Simulation summary

The band of the Zn-C stretch of CH2 bonded to C and Zn (mixed with the bend of OH bonded to Hf and Si; one mode per cell) at the reacting site after the step Hf-O-H* + ZnEt2 → Hf-O-ZnEt* + C2H6 (earlier: HfCl4 binds at O-H and loses Cl as HCl, then H2O replaces the grafted group's Cl with OH, releasing HCl (three times)) on α-cristobalite SiO2(101) with 4.9 single silanols per nm² (1.6 nm² cell) was studied in rev-vdW-DF2 (remark: such values missed their lab check in r2SCAN+rVV10; the product may have lower forms; less sure, as it couples to atoms that were held), where its harmonic wavenumber equals 490 cm-1.